{"compound": "Ga2PAs", "space_group": "Cm", "system": "+0.8% uniaxial strain along [001]", "method": "MACE-MPA-0 (machine-learned potential)", "average volume per atom [Å³ per atom]": 22.4}